{"compound": "cubic MgCu4Sb", "space_group": "F-43m", "method": "r2SCAN meta-GGA", "bulk modulus K [GPa]": 108}
{"compound": "rhombohedral AlGeSe", "space_group": "R-3m", "method": "r²SCAN+rVV10", "bulk modulus K [GPa]": 38}
{"compound": "CuSe2O5", "space_group": "C2/c", "method": "r²SCAN+U+rVV10", "bulk modulus K [GPa]": 32}
{"compound": "orthorhombic NiGaS2", "space_group": "I212121", "method": "r²SCAN+rVV10", "bulk modulus K [GPa]": 92}
{"compound": "orthorhombic Mg5Rh6Sb", "space_group": "Immm", "method": "r2SCAN meta-GGA", "bulk modulus K [GPa]": 140}
{"compound": "cubic Ni2SnO4", "space_group": "Fd-3m", "method": "r²SCAN+U", "bulk modulus K [GPa]": 184}
{"compound": "tetragonal Cs5Au6", "space_group": "P4/mmm", "method": "r2SCAN meta-GGA", "bulk modulus K [GPa]": 21}
{"compound": "Th5CdAs4", "space_group": "I4/m", "method": "r²SCAN+rVV10", "bulk modulus K [GPa]": 98}